DFT results

| crystal | symmetry | system | functional | result |
|---|---|---|---|---|
| orthorhombic Ta2O5 (tantalum pentoxide) | Cmmm | under biaxial strain of +2% in the (001) plane, other dimensions fixed | PBEsol | average distance from each atom to its closest neighbor 1.962 Å; smallest first-neighbour distance of tantalum 1.933 Å; maximum first-shell bond length around tantalum 2.240 Å |
| tetragonal MgSnN2 (magnesium tin nitride) | I-42d | - | PBEsol | CBM effective mass 0.13 m_e |
| trigonal beryllium zinc sulfide BeZn2S3 | P3m1 | external pressure of 1 GPa | HISS | cell volume per atom 17.6 Å^3/atom |
| triclinic K4NiSb2S8 | P-1 | at the lattice parameters of K4NiP2S8 | HISS+SOC | computed direct gap Eg,dir 3.430 eV |